Simulation summary

## HfS₂ (P-3m1) with 4.17% of the Hf sites occupied by Re (6.2×10²⁰ cm⁻³), bulk layered crystal, periodic array of neutral dopants, at the undoped r2SCAN+rVV10 lattice, no spin-orbit coupling
r2SCAN on r2SCAN+rVV10 geometries results
remark: not checked against measurements
shift on doping of the lowest level into which the conduction band edge splits (minority spin): -0.157 eV
spectral weight of the lowest level into which the conduction band edge splits (minority spin): 64 %
shift on doping of the second-lowest level into which the conduction band edge splits (minority spin): 0.091 eV
spectral weight of the second-lowest level into which the conduction band edge splits (minority spin): 27 %

## Sn-doped γ-InSe (space group R3m), 3.12% Sn on the In sublattice, 5.3×10²⁰ cm⁻³, bulk layered crystal, periodic array of neutral dopants, site beside 3 Se and 1 In (in its layer's upper half, along z), at the undoped r2SCAN+rVV10 lattice, site symmetry m, no spin-orbit coupling
r2SCAN on r2SCAN+rVV10 geometries results
remark: not checked against measurements; another form is close in energy, and other methods may prefer it; its carriers are neither clearly free nor bound; the conduction band edge is ill-defined
shift on doping of the lowest level into which the conduction band edge splits (majority spin): -0.303 eV
spectral weight of the lowest level into which the conduction band edge splits (majority spin): 54 %
shift on doping of the second-lowest level into which the conduction band edge splits (majority spin): 0.207 eV
spectral weight of the second-lowest level into which the conduction band edge splits (majority spin): 43 %

## substitutionally W-doped Zn₂SnO₄ (P₄₁₂₂) (12.5% of Zn sites, 3.1×10²¹ cm⁻³), periodic array of neutral dopants, site beside 6 O, at the undoped r2SCAN lattice, site symmetry 2, no spin-orbit coupling
HSE06 on r2SCAN geometries results
remark: not checked against measurements
shift on doping of the lowest level into which the conduction band edge splits (majority spin): -0.853 eV
spectral weight of the lowest level into which the conduction band edge splits (majority spin): 7 %
shift on doping of the second-lowest level into which the conduction band edge splits (majority spin): -0.370 eV
spectral weight of the second-lowest level into which the conduction band edge splits (majority spin): 41 %
shift on doping of the third-lowest level into which the conduction band edge splits (majority spin): -0.317 eV
spectral weight of the third-lowest level into which the conduction band edge splits (majority spin): 50 %

## cubic diamond (Fd-3m) with 0.781% substitution of C by Si (dopant density 1.4×10²¹ cm⁻³), periodic array of neutral dopants, at the undoped r2SCAN lattice, no spin-orbit coupling
HSE06 on r2SCAN geometries results
remark: not checked against measurements
shift on doping of the lowest level into which the conduction band edge splits: -0.069 eV
spectral weight of the lowest level into which the conduction band edge splits: 49 %
shift on doping of the second-lowest level into which the conduction band edge splits: 0.008 eV
spectral weight of the second-lowest level into which the conduction band edge splits: 49 %

## InGaZnO₄ in the R3m structure with 11.1% Se occupancy of the Ga positions (dopant density 1.4×10²¹ cm⁻³), crystal with Ga and Zn in separate layers, periodic array of neutral dopants, at the undoped r2SCAN lattice, site symmetry m, no spin-orbit coupling
r2SCAN meta-GGA results
remark: not checked against measurements; another form is close in energy, and other methods may prefer it
shift on doping of the lowest level into which the conduction band edge splits (minority spin): -1.840 eV
spectral weight of the lowest level into which the conduction band edge splits (minority spin): 11 %
shift on doping of the second-lowest level into which the conduction band edge splits (minority spin): 0.397 eV
spectral weight of the second-lowest level into which the conduction band edge splits (minority spin): 76 %

## Cd-doped Ge (Fd-3m, 3.4×10²⁰ cm⁻³, 0.781 at.% substitutional Cd), periodic array of neutral dopants, at the undoped r2SCAN lattice, no spin-orbit coupling, conduction band edge taken at L
TASK on r2SCAN geometries results
remark: not checked against measurements
shift on doping of the lowest level into which the conduction band edge splits: 0.025 eV
spectral weight of the lowest level into which the conduction band edge splits: 74 %
shift on doping of the second-lowest level into which the conduction band edge splits: 0.102 eV
spectral weight of the second-lowest level into which the conduction band edge splits: 19 %

## GaAlAs2 (P-4m2) with Si on 3.12% of the Ga sites (3.4×10²⁰ cm⁻³), ordered alloy, periodic array of neutral dopants, at the undoped r2SCAN lattice, no spin-orbit coupling
TASK on r2SCAN geometries results
remark: not checked against measurements
shift on doping of the lowest level into which the conduction band edge splits: -0.134 eV
spectral weight of the lowest level into which the conduction band edge splits: 40 %
shift on doping of the second-lowest level into which the conduction band edge splits: -0.044 eV
spectral weight of the second-lowest level into which the conduction band edge splits: 48 %

## diamond (Fd-3m) with Sn on 0.781% of the C sites (1.4×10²¹ cm⁻³), periodic array of neutral dopants, at the undoped r2SCAN lattice, no spin-orbit coupling
HSE06 on r2SCAN geometries results
remark: not checked against measurements
shift on doping of the lowest level into which the conduction band edge splits: -0.035 eV
spectral weight of the lowest level into which the conduction band edge splits: 52 %
shift on doping of the second-lowest level into which the conduction band edge splits: 0.006 eV
spectral weight of the second-lowest level into which the conduction band edge splits: 43 %